DFT results

Formula & System & Functional & Remark & Thermodynamic threshold energy at 0 K [eV] \\
\hline
the gas-phase dissociative ionization e⁻ + SiOI → SiI + O⁺ + 2 e⁻ & - & PBE0-D3(BJ)//ωB97X-D3(BJ) & not checked against measurements & 19.34 \\
the gas-phase dissociative electron attachment e⁻ + SiEtCl → SiCl + C2H5⁻ & - & ωB97M-V//ωB97X-D3(BJ) & not checked against measurements & 3.26 \\
the gas-phase dissociative ionization e⁻ + Ga(SH) → Ga + SH⁺ + 2 e⁻ & - & PBE0-D3(BJ)//ωB97X-D3(BJ) & not checked against measurements & 13.90 \\
gas-phase dissociative electron attachment e⁻ + SiF4(PMe3) → SiF3(PMe3)⁻ (as loosely held pieces) + F & - & ωB97M-V//ωB97X-D3(BJ) & not checked against measurements & 4.31 \\
the gas-phase dissociative electron attachment e⁻ + CHFClI → CHFI + Cl⁻ & - & ωB97M-V//ωB97X-D3(BJ) & not checked against measurements & -0.13 \\
gas-phase dissociative ionization e⁻ + RuMe2 → RuMe + CH3⁺ + 2 e⁻ & - & B2GP-PLYP-D3(BJ)//ωB97X-D3(BJ) & not checked against measurements & 12.07 \\
dissociative electron capture by YCl2(NCO) in the gas phase giving YCl2 + NCO⁻ & - & PBE0-D3(BJ)//ωB97X-D3(BJ) & not checked against measurements & 1.83 \\
gas-phase formation of the bare Zn⁺ ion via e⁻ + Zn(OSiH3) → Zn⁺ + SiH3O + 2e⁻ & - & PBE0-D3(BJ)//ωB97X-D3(BJ) & not checked against measurements & 11.29 \\
the gas-phase dissociative electron attachment e⁻ + EtPO3H2 → CH2P(O)(OH)2 + CH3⁻ & parent molecule: ethylphosphonic acid & PBE0-D3(BJ)//ωB97X-D3(BJ) & not checked against measurements & 3.85 \\
gas-phase dissociative electron attachment e⁻ + RhMeF2 → RhF2⁻ + CH3 & - & B2GP-PLYP-D3(BJ)//ωB97X-D3(BJ) & not checked against measurements & -0.84 \\
dissociative attachment process e + ReO2F3 → O + ReOF3⁻ in the gas phase & - & r²SCAN-D4//ωB97X-D3(BJ) & not checked against measurements & 3.40 \\
the gas-phase dissociative ionization e⁻ + ClF3 → ClF2 + F⁺ + 2 e⁻ & - & CCSD(T)//ωB97X-D3(BJ) & not checked against measurements & 19.28 \\
gas-phase dissociative ionization e⁻ + Ir(EtCp)(C2H4)2 → Ir(EtCp)(C2H4)⁺ + C2H4 + 2 e⁻ & - & r²SCAN-D4//ωB97X-D3(BJ) & not checked against measurements & 8.74 \\
gas-phase dissociative ionization e⁻ + InMe(NH2)2 → InMe(NH2) + NH2⁺ + 2 e⁻ & - & PBE0-D3(BJ)//ωB97X-D3(BJ) & not checked against measurements & 14.10 \\
gas-phase ion-pair formation e⁻ + PhNHMe → Ph⁻ + NHMe⁺ (rearranged) + e⁻ & parent molecule: N-methylaniline & ωB97M-V//ωB97X-D3(BJ) & not checked against measurements & 9.12 \\
gas-phase formation of the bare W⁺ ion via e⁻ + W(NH3) → W⁺ + NH3 + 2e⁻ & - & B2GP-PLYP-D3(BJ)//ωB97X-D3(BJ) & not checked against measurements & 8.72 \\
dissociative attachment process e + TeI2 → I + TeI⁻ in the gas phase & - & B2GP-PLYP-D3(BJ)//ωB97X-D3(BJ) & not checked against measurements & -0.78 \\
dissociative attachment process e + SiCl2I2 → I + SiCl2I⁻ in the gas phase & - & PBE0-D3(BJ)//ωB97X-D3(BJ) & not checked against measurements & 0.02 \\
the gas-phase dissociative electron attachment e⁻ + SiH3(NCO) → SiH2(NCO) + H⁻ & - & PBE0-D3(BJ)//ωB97X-D3(BJ) & not checked against measurements & 3.11 \\
dissociative attachment process e + InHFCl → F + InHCl⁻ in the gas phase & - & PBE0-D3(BJ)//ωB97X-D3(BJ) & not checked against measurements & 2.51 \\
the gas-phase dissociative electron attachment e⁻ + SnH2(OH)2 → SnH(OH)2⁻ + H & - & r²SCAN-D4//ωB97X-D3(BJ) & not checked against measurements & 0.66 \\
gas-phase dissociative ionization e⁻ + HMe-amd → CH3NCCH3⁺ + NHMe + 2 e⁻ & parent molecule: N,N'-dimethylacetamidine & ωB97M-V//ωB97X-D3(BJ) & - & 9.45 \\
gas-phase dissociative ionization e⁻ + InMe2(SiH3) → InMe2⁺ + SiH3 + 2 e⁻ & - & B2GP-PLYP-D3(BJ)//ωB97X-D3(BJ) & not checked against measurements & 8.44 \\
gas-phase dissociative ionization e⁻ + MoCp(CO) → MoCp⁺ + CO + 2 e⁻ & - & B2GP-PLYP-D3(BJ)//ωB97X-D3(BJ) & not checked against measurements; a ground state's spin is unsure; spin-contaminated & 8.15 \\
SiF3⁺ + SiF3 + 2e⁻ channel in electron ionization of gaseous Si2F6 & parent molecule: hexafluorodisilane & CCSD(T)//ωB97X-D3(BJ) & not checked against measurements & 12.79 \\
dissociative electron capture by RuH2(PF3)2 in the gas phase giving RuH2(PF3) + PF3⁻ & - & ωB97M-V//ωB97X-D3(BJ) & not checked against measurements & 1.98 \\
the gas-phase dissociative electron attachment e⁻ + SOF3 → SF3 + O⁻ & - & CCSD(T)//ωB97X-D3(BJ) & not checked against measurements & 2.60 \\
the gas-phase dissociative electron attachment e⁻ + GaI2 → GaI⁻ + I & - & CCSD(T)//ωB97X-D3(BJ) & not checked against measurements & 0.46 \\
the gas-phase dissociative electron attachment e⁻ + PGMEA → CH3OCH2CHCH3⁻ (as loosely held pieces) + OAc & parent molecule: 1-methoxy-2-propyl acetate & r²SCAN-D4//ωB97X-D3(BJ) & not checked against measurements & 2.31 \\
appearance of Sr⁺ from gas-phase SrBr under electron impact (co-products: Br + 2 e⁻) & - & ωB97M-V//ωB97X-D3(BJ) & not checked against measurements & 9.23 \\
SrI(g) + e⁻ → Sr(g) + I⁻(g) & - & B2GP-PLYP-D3(BJ)//ωB97X-D3(BJ) & not checked against measurements; the neutral has a lower form & 0.15 \\
EI fragmentation BiH + e⁻ → H⁺ + Bi + 2e⁻ in the gas phase & - & r²SCAN-D4//ωB97X-D3(BJ) & not checked against measurements & 15.83 \\